- Ag$_{2}$SiS$_{3}$ [Imm2]: r2SCAN+rVV10 G 12 GPa, Young's modulus (Y) 33 GPa
- Li$_{2}$LaScCd$_{2}$Sb$_{4}$ [P$\bar{3}$m1]: PBEsol G 28 GPa, Young's modulus (Y) 71 GPa
- cubic SnO$_{2}$ [Pa$\bar{3}$]: r2SCAN G 117 GPa, Young's modulus (Y) 301 GPa; vs lab value: SnO2 (P42/mnm): Young's modulus = 236 GPa (298 K); SnO2 (cassiterite (rutile structure), P42/mnm): shear modulus = 101.8 GPa (298 K, isotropic average)
- GdBiFe$_{2}$O$_{6}$ [R3]: r2SCAN G 61 GPa, Young's modulus (Y) 160 GPa
- Mn$_{5}$FeAs$_{4}$ [P$\bar{4}$m2]: r2SCAN G 27 GPa, Young's modulus (Y) 69 GPa
- CsCl-type LiHg [Pm-3m]: r2SCAN+rVV10 G 21 GPa, Young's modulus (Y) 53 GPa
- Ti$_{3}$BeB$_{5}$ [Pmma]: r2SCAN G 240 GPa, Young's modulus (Y) 537 GPa
- Mn4Sb2S7 [P-1]: r2SCAN+rVV10 G 29 GPa, Young's modulus (Y) 76 GPa
- LaPt$_{3}$Se$_{4}$ [Pm$\bar{3}$n]: r2SCAN G 30 GPa, Young's modulus (Y) 82 GPa
- orthorhombic perovskite BaHfS$_{3}$: r2SCAN+rVV10 G 39 GPa, Young's modulus (Y) 102 GPa
- Ba3FeMo2O9 [P4/mmm]: r2SCAN G 95 GPa, Young's modulus (Y) 239 GPa
- ScCoC$_{2}$ [P4/nmm]: r2SCAN G 114.7 GPa, Young's modulus (Y) 292 GPa
- CaNiAl$_{4}$As$_{2}$ [R$\bar{3}$m]: r2SCAN G 56 GPa, Young's modulus (Y) 135 GPa
- La$_{3}$GaO$_{6}$ [Cmc2$_{1}$]: r2SCAN G 47 GPa, Young's modulus (Y) 125 GPa
- Sr$_{2}$Al$_{2}$TiGeO$_{6}$(BO$_{3}$)$_{2}$ [P$\bar{3}$]: r2SCAN G 52 GPa, Young's modulus (Y) 136 GPa
- Al$_{2}$CO [Pmc2$_{1}$]: r2SCAN G 96 GPa, Young's modulus (Y) 242 GPa